DFT results

| compound | symmetry | theory | DOS within ~0.2 eV of EF [states/eV per atom] | mean magnitude of the group velocity on the Fermi surface [10⁵ m/s] |
|---|---|---|---|---|
| ordered Sn0.5Ge0.5 | P2/c | LAK | 0.372 | 11.53 |